compound & symmetry & case & measured & functional & remark & result \\
\hline
rock-salt SnSe & - & - & SnSe (Pnma): formation enthalpy -88.7 kJ/mol (298.15 K) & PBE & doubtful: it includes the strain energy of another functional's geometry & enthalpy of formation -0.4 eV per atom \\
Ga2SbB3N6 & P3m1 & on the lattice of Ga2AlB3N6 & - & PBE & - & ⟨d_NN⟩ 1.663 Å; mean Sb-site bond distance (CN = 4) 2.111 Å \\